Computed values

crystal	symmetry	method	CBM effective mass [m_e]
Tl6MnCl8	Fm-3m	r2SCAN+U+rVV10	0.34
triclinic C26H32Cl2MnN4O2	P-1	r2SCAN+rVV10	5.40
monoclinic Ba2 F2 O9 Ti4	C2/m	r2SCAN	3.10
triclinic Ge1 Si15	P1	r2SCAN	0.27
triclinic Ag2 Ce1 F8 Zn1	P-1	r2SCAN	17.00
trigonal Fe2 I8 Li1 Rb1	P-3	r2SCAN+U+rVV10	11.00
monoclinic O4 Pb1 Rb1 Ta1	P21/m	r2SCAN	0.93
orthorhombic Mo2 O11 P2	Pnma	r2SCAN	3.00